Simulation summary

## monoclinic Bi2Cd2MgCaBa2As2 in Cm
hybrid DFT (HSE06) results
density: 6.131 g/cm³
mean distance to the nearest neighbour: 2.971 Å
lattice constant a: 18.73 Å
lattice constant b: 4.543 Å
lattice constant c: 7.202 Å
β of the conventional cell: 90.44 °

## monoclinic Sc2Ba2O5 in P21/c
DFT (r2SCAN) results
density: 3.740 g/cm³
mean distance to the nearest neighbour: 2.103 Å
lattice constant a: 9.055 Å
lattice constant b: 7.269 Å
lattice constant c: 6.246 Å
β of the conventional cell: 106.2 °

## trigonal Ru3Ti3C4 in P3m1
DFT (r2SCAN) results
density: 6.660 g/cm³
mean distance to the nearest neighbour: 2.041 Å
lattice constant a: 3.210 Å
lattice constant c: 13.83 Å
mean distance from the Ru site to its first shell of neighbours: 2.179 Å

## tetragonal RhNa3O4 in I4/mmm
DFT (r2SCAN) results
density: 3.759 g/cm³
mean distance to the nearest neighbour: 2.077 Å
lattice constant a: 5.764 Å
lattice constant c: 6.273 Å
mean distance from the Na site to its first shell of neighbours: 2.509 Å

## LaAg2AlPb in I4mm, I4mm order with 50% unlike pairs
DFT (r2SCAN) results
density: 8.220 g/cm³
mean distance to the nearest neighbour: 2.796 Å
lattice constant a: 6.527 Å
lattice constant c: 22.33 Å

## Zr2NbSb in P4/mmm
DFT (r2SCAN) results
density: 7.804 g/cm³
mean distance to the nearest neighbour: 3.028 Å
lattice constant a: 3.669 Å
lattice constant c: 6.278 Å
mean distance from the Zr site to its 10 nearest neighbours: 3.053 Å

## orthorhombic Ni7Mn in Cmmm
DFT-PBEsol results
density: 9.120 g/cm³
mean distance to the nearest neighbour: 2.449 Å
lattice constant a: 4.928 Å
lattice constant b: 9.874 Å
lattice constant c: 3.486 Å
mean distance from the Ni site to its 12 nearest neighbours: 2.465 Å

## Al2Ni in Pnma
DFT (r2SCAN) results
density: 4.774 g/cm³
mean distance to the nearest neighbour: 2.446 Å
lattice constant a: 5.096 Å
lattice constant b: 3.975 Å
lattice constant c: 7.738 Å
mean distance from the Al site to its 12 nearest neighbours: 2.685 Å